{"formula": "zincite (zinc oxide)", "case": "Re(Zn), charge +3, spin 1, about C3v symmetry, nucleus: Zn with 4 O at 1.95 to 2.09 Å, 3.46 Å from the atom with the most spin, mean of 3 alike", "xc": "PBEsol on HSE06 geometries", "⁶⁷Zn quadrupolar coupling constant C_Q [MHz]": 16.6, "atomic spin population (Voronoi partitioning) [electrons]": 0.011}
{"formula": "IGZO", "sg": "P2/m", "case": "W(In)-V(Zn) pair, Ga and Zn ordered in rows, charge 0, spin 1/2, on the In site with 6 O at a mean 2.19 Å, about C1 symmetry, nucleus: Zn with 5 O at 1.96 to 2.18 Å, 3.19 Å from the atom with the most spin", "xc": "r2SCAN on HSE06 geometries", "remark": "sensitive to the k-mesh", "⁶⁷Zn quadrupolar coupling constant C_Q [MHz]": 15.0, "atomic spin population (Voronoi partitioning) [electrons]": 0.008}